Simulation summary

WC gives Mg2CoCu3 (space group #166) a near-Fermi-level density of states (DOS, window half-width ≈ 0.4 eV) of 0.873 states/eV per atom.
MS1 gives Mo3Co (space group #223) a near-Fermi-level density of states (DOS, window half-width ≈ 0.4 eV) of 0.819 states/eV per atom, a spin polarization near EF of -17.85 % and a highest spin magnetic moment among all atomic sites of 1.560 μB.
PBEsol gives LaRu2Si2N (space group I4/mmm) a near-Fermi-level density of states (DOS, window half-width ≈ 0.4 eV) of 0.387 states/eV per atom.
r2SCAN gives BaPtZn (space group Cmcm) a near-Fermi-level density of states (DOS, window half-width ≈ 0.4 eV) of 0.436 states/eV per atom.